Calculated properties

| Formula | Space group | Theory | αe | Polaronic binding energy of a conduction electron [meV] | Effective mass of the electron polaron [m0] | Dimensionless Fröhlich hole–phonon coupling constant | Hole polaron binding energy [meV] | Hole polaron effective mass [m0] |
|---|---|---|---|---|---|---|---|---|
| SrAg2SiSeS3 | P1 | r²SCAN | 1.25 | 28 | 0.34 | 1.54 | 35 | 0.55 |